Formula	System	Theory	Remark	Result
symmetrical tilt grain boundary (11$\bar{2}$8)[1$\bar{1}$00] in hcp zirconium	-	r2SCAN	r2SCAN puts another bulk phase lower; may depend on the cell's size; the boundary is a wide layer	radius of the largest interstitial hole, to the nearest nucleus 2.26 Å
gaseous NiCl(OH)⁺	quartet, cation of: chloro(hydroxo)nickel	ωB97X-D3(BJ)	-	harmonic wavenumber (mode 1 of 6 in ascending order) 80 cm-1; harmonic wavenumber (mode 2 of 6 in ascending order) 97 cm-1; harmonic wavenumber (mode 3 of 6 in ascending order) 345 cm-1; harmonic wavenumber (mode 4 of 6 in ascending order) 519 cm-1; harmonic wavenumber (mode 5 of 6 in ascending order) 690 cm-1; harmonic wavenumber (mode 6 of 6 in ascending order) 3764 cm-1
pristine (001) facet of C54-type TiSi$_2$	surface Ti atom (bonded to 8 Si, and to F of the adsorbate; 0.1 Å above the adsorbate-free surface's top heavy atom; one of 2 alike) beside reacted F2 (split into 2 × F (on Ti)), surface coverage 0.64 nm⁻²	PBEsol ΔSCF on r²SCAN+rVV10 geometries	its lab check passed, but had no case like this; the thin slab distorts; the surface is metastable, as it has a lower form; other products may be lower	core-level Ti 2p3/2 binding-energy shift (relative to the substrate's own line) 1.09 eV
titanium substituted for silicon at the Σ11 (113)[1$\bar{1}$0] symmetrical tilt grain boundary in fluorite-structured CoSi$_2$	one solute per 0.94 nm² of GB, occupying the Si site that is most compressed	r2SCAN	not checked against measurements; the solute relaxes over 1 Å off that site	segregation energy from a substitutional site in bulk CoSi2 (negative if bound) -0.29 eV